Q: What does DFT-r2SCAN give for a Ga atom (neighbours O at 1.78, 1.82, 1.87 and 2.03 Å; nearest metal Zn at 2.90 Å; 4.48 Å from the defect) at interstitial H (charge 0; as H on metal; nearest metals Zn at 1.6 Å, Zn at 2.1 Å, Zn at 2.8 Å, Zn at 3.2 Å and In at 3.3 Å) in a-In–Ga–Zn–O with cation ratio In:Ga:Zn = 1:1:2 (remark: a learned potential made the glass; the structure isn't a minimum in HSE06; this form is never the stable one in HSE06)?
A: The net s spin on the atom (in its PAW sphere) is 0.002 electrons, the net p spin on the atom (in its PAW sphere) is 0.006 electrons and the net d spin on the atom (in its PAW sphere) is 0.003 electrons.

Task: estimate the LAK on r2SCAN geometries result for an In atom (neighbours O at 2.10, 2.10, 2.12, 2.13, 2.37 and 2.52 Å; nearest metal In at 3.05 Å; 4.2 Å from the defect) at an O vacancy (charge +1; the missing O was bonded to 2 In and 2 Zn; nearest metals In at 1.8 Å, Zn at 2.0 Å, In at 2.6 Å, Zn at 3.0 Å and Zn at 3.0 Å) in amorphous In-Zn mixed oxide with a molar In-to-Zn ratio of 1:2 (remark: a learned potential made the glass; this form is never the stable one in HSE06).
Answer: net s spin on the atom (in its PAW sphere) 0.000 electrons, net p spin on the atom (in its PAW sphere) 0.000 electrons and net d spin on the atom (in its PAW sphere) 0.001 electrons

Task: estimate the LAK on r2SCAN geometries result for an H atom (neighbours Zn at 1.78 Å (which has 3 O); nearest O at 2.42 and 2.65 Å; H at 2.17 Å) with the most spin in its sphere at an O vacancy holding two H (charge +1; as two H on metals; the missing O was bonded to 1 In and 3 Zn; nearest metals Zn at 1.8 Å, In at 2.0 Å, Zn at 2.1 Å, Zn at 3.0 Å and Zn at 3.1 Å) in InGaZnO4 in a low-density amorphous state at 4.75 g/cm³ (remark: a learned potential made the glass; the structure isn't a minimum in HSE06; this form is never the stable one in HSE06).
Answer: net s spin on the atom (in its PAW sphere) 0.274 electrons

Q: What does HSE06 on r2SCAN geometries give for an O atom (neighbours Ga at 1.94 Å (which has 5 O), In at 2.10 Å (4 O), In at 2.24 Å (6 O), In at 2.27 Å (6 O); 3.38 Å from the defect) at an O vacancy (charge +1; the missing O was bonded to 1 In and 2 Ga; nearest metals Ga at 1.7 Å, In at 1.9 Å, Ga at 2.5 Å, Ga at 3.3 Å and In at 3.4 Å) in amorphous In-Ga oxide (In:Ga = 1:1) (remark: a learned potential made the glass; this form is never the stable one in HSE06)?
A: The net s spin on the atom (in its PAW sphere) is 0.003 electrons and the net p spin on the atom (in its PAW sphere) is 0.046 electrons.